{"formula": "tetragonal InMg2NaSe4(100) surface", "sg": "I-42m", "case": "12.5 Å film", "xc": "r2SCAN", "electron affinity [eV]": 4.04}
{"formula": "tetragonal MgCaSb(100) surface", "sg": "I4/mmm", "case": "8.8 Å film", "xc": "HSE06", "electron affinity [eV]": 3.62}
{"formula": "orthorhombic TaO2I", "sg": "Cmcm", "case": "two-dimensional crystal, 2 layers", "xc": "LDA", "electron affinity [eV]": 5.15}
{"formula": "monoclinic Ti2ZrHf2S10", "sg": "C2/m", "case": "two-dimensional crystal, 1 layer", "xc": "r²SCAN+D3(BJ)", "electron affinity [eV]": 5.63}
{"formula": "tetragonal BiAgCs2Cl6(100) surface", "sg": "I4/m", "case": "11.3 Å film", "xc": "r2SCAN", "electron affinity [eV]": 4.00}
{"formula": "monoclinic CuScSrTe3(010) surface", "sg": "P2_1/m", "case": "8.4 Å film", "xc": "r²SCAN+rVV10", "electron affinity [eV]": 3.46}
{"formula": "KRhF6", "sg": "R-3m", "case": "(11-20) surface, 3.8 Å film", "xc": "r2SCAN", "electron affinity [eV]": 7.72}
{"formula": "orthorhombic NaO(110) surface", "sg": "Cmce", "case": "10.7 Å film", "xc": "r2SCAN", "electron affinity [eV]": 0.92}
{"formula": "trigonal Al3InAs2Sb2(11-20) surface", "sg": "P3m1", "case": "6.4 Å film", "xc": "PBEsol", "electron affinity [eV]": 4.51}
{"formula": "orthorhombic GaB4As5(100) surface", "sg": "Imm2", "case": "6.9 Å film", "xc": "r2SCAN", "electron affinity [eV]": 4.63}
{"formula": "hexagonal CuSrP(11-20) surface", "sg": "P-6m2", "case": "10.1 Å film", "xc": "r²SCAN+SOC", "electron affinity [eV]": 2.85}
{"formula": "Cd2ZnSe3", "sg": "P31m", "case": "(10-10) surface, 18.8 Å film", "xc": "HSE06", "electron affinity [eV]": 4.16}
{"formula": "orthorhombic V2ZnO6(110) surface", "sg": "Amm2", "case": "3.7 Å film", "xc": "PBEsol", "electron affinity [eV]": 5.01}
{"formula": "tetragonal Zn3Cd2Se5(100) surface", "sg": "I-4m2", "case": "8.2 Å film", "xc": "PBEsol", "electron affinity [eV]": 4.10}
{"formula": "monoclinic ZrIn2Cl6(001) surface", "sg": "C2/m", "case": "5.7 Å film", "xc": "r2SCAN", "electron affinity [eV]": 4.03}
{"formula": "tetragonal SnMgCs2Te4(100) surface", "sg": "I-42m", "case": "9.0 Å film", "xc": "PBEsol+D3(BJ)", "electron affinity [eV]": 3.70}